Within rev-vdW-DF2, N/Ti-terminated TiN(100) with adsorbed C2H6 is found to have a change in zero-point energy upon adsorption of 0.01 eV, an adsorbate net charge from Bader charge analysis of -0.04 e, a change in work function due to adsorption of one adsorbate per 1.07 nm² of -0.16 eV and a largest harmonic frequency of the adsorbed species of 3014 cm-1.
Al/Rh-terminated RhAl(110) with adsorbed CH3 was studied in rev-vdW-DF2, where its change in zero-point energy upon adsorption equals 0.11 eV, its adsorbate net charge from Bader charge analysis equals -0.50 e, its change in work function due to adsorption of one adsorbate per 1.01 nm² equals -0.32 eV and its largest harmonic frequency of the adsorbed species equals 2900 cm-1.